Simulation summary

SrZr4(AsO4)6 (space group R-3) by r2SCAN → computed band gap 5.16 eV
Ga2Se5 (space group I4/m) by HSE06, on the structure from r2SCAN+rVV10, of the electrons alone, at long wavelengths → birefringence in HSE06 0.608, refractive index in HSE06 3.066